Simulation summary

- PbAs2S4 (#62): PBE me* 0.26 m_0
- rutile SnO2, +3.6% shear strain between [001] and [100]: GW (G0W0@PBE) computed minimum direct band gap 2.262 eV; vs lab value: unstrained SnO2 (tetragonal, P42/mnm): band gap = 3.6 eV
- InAl3N4 (#6): PBE+D3 orientationally averaged effective hole mass (harmonic average) 0.685 m_0
- Mo2Ni (#225): EAM (force field) (remark: doubtful: the cell is unstable against strain in DFT) K0 147 GPa